{"compound": "A15 Nb3Si", "system": "platinum-for-silicon substitution, substitution level 1/8", "method": "DFT-r2SCAN", "a [Å]": 5.109, "mean distance between the dopant and its 12 nearest neighbours [Å]": 2.896, "volumetric strain based on volume per atom [%]": 0.612}
{"compound": "tetragonal Cd2SnSiAs4", "space_group": "I-4", "system": "lead-for-tin substitution, substitution level 1/4", "method": "DFT-r2SCAN", "a [Å]": 6.040, "c [Å]": 11.54, "mean distance between the dopant and its 4 nearest neighbours [Å]": 2.707, "volumetric strain based on volume per atom [%]": 0.732}
{"compound": "orthorhombic Pt3Sn2", "space_group": "Cmcm", "method": "DFT-r2SCAN", "a [Å]": 3.841, "b-axis length [Å]": 12.58, "c [Å]": 7.825}
{"compound": "monoclinic Sc3Al3N2O6", "space_group": "C2/m", "method": "DFT-HSE06", "a [Å]": 10.25, "b-axis length [Å]": 5.924, "c [Å]": 6.000}
{"compound": "monoclinic Cu2InGaSe2Te2", "space_group": "C2", "system": "arsenic-for-tellurium substitution, with 12.5% arsenic", "method": "DFT-r2SCAN", "a [Å]": 8.335, "b-axis length [Å]": 11.76, "c [Å]": 5.886, "mean distance between the dopant and its 4 nearest neighbours [Å]": 2.425, "volumetric strain based on volume per atom [%]": -1.584}
{"compound": "Mg3RhAg", "space_group": "C2/c", "method": "DFT-r2SCAN", "a [Å]": 4.579, "b-axis length [Å]": 16.39, "c [Å]": 4.584}
{"compound": "orthorhombic Ba2SrPd4Bi3", "space_group": "C222", "system": "lead-for-bismuth substitution (5-fold site), substitution level 1/9", "method": "DFT-r2SCAN", "a [Å]": 6.915, "b-axis length [Å]": 6.924, "c [Å]": 11.45, "mean distance between the dopant and its 5 nearest neighbours [Å]": 2.746, "volumetric strain based on volume per atom [%]": -0.146}
{"compound": "MgY3Ag4", "space_group": "P4/mmm", "method": "DFT-r2SCAN", "a [Å]": 5.018, "c [Å]": 7.169}